Calculated properties

compound & system & functional & remark & transition-state energy relative to the gas-phase reactant [eV] & coverage-induced shift of the transition-state energy from its clean-surface value, both relative to the gas phase [eV] \\
\hline
dissociation of adsorbed Rh(hfac)(CO)$_{2}$ into adsorbed Rh(CF$_{3}$C(O)CC(CF$_{3}$)O)(CO)$_{2}$ and adsorbed H on Rh(111) carrying 7.6 preadsorbed O atoms per nm² & 1.57 nm² cell, hfac: hexafluoroacetylacetonate & optB88-vdW//rev-vdW-DF2 & the same calculation in rev-vdW-DF2 missed its lab check on clean surfaces' barriers; the layer has a lower arrangement that the search missed; the barrier may be too high, as the path starts above the reactants' lowest state; the surface itself rearranges; the layer rearranges into a higher form than its reference, and a lower one may exist; the search may have missed a lower arrangement of the layer & 0.51 & 2.44 \\